Calculated properties

monoclinic ordered Zr0.5Ti1.5Ni2InSb (C2) by PET-OMat-S (machine-learned potential) → formation energy -0.5 eV/atom
trigonal Ga2Pt2Sn (P-3m1) by HSE06 → calculated band gap 0.0 eV
V2Al (I4/mmm) by PET-OMat-S (machine-learned potential) → elastic constant C44 91.59 GPa, Poisson's ratio (Hill average) 0.292, longitudinal speed of sound in a polycrystal 7.015 km/s, transverse speed of sound in a polycrystal 3.800 km/s, elastic Debye temperature 520.2 K
hexagonal Mn5Ge3 (P63/mcm), +2.4% biaxial strain in the (0001) plane, other dimensions held by PBEsol → net magnetic moment 1.6 μB/atom; vs observed: unstrained Mn5Ge3 (Mn5Si3 type, P63/mcm): saturation moment per atom 1.56 μB
trigonal AlO3Si (P-31m) by GW (G₀W₀@r²SCAN) → calculated smallest direct gap 8.471 eV
rhombohedral ordered Ga0.625Al0.375P (R3m) by PBEsol → formation energy -0.5 eV/atom
hexagonal KLuO2 (P63/mmc), at 5 GPa by HSE06 → change in volume -4.832 %
hexagonal Au2Sr (P6/mmm), constrained to the BaAu2 lattice by PET-OMat-S (machine-learned potential) → bulk modulus 35 GPa